Calculated properties

MgSc2O in R-3m was studied in vdW-DF, where its volume per atom equals 17.9 Å3/atom.
Within DFT-r2SCAN, SbNO in Cc (-0.5% biaxial strain in the (001) plane) is found to have a volume per atom of 20.1 Å3/atom.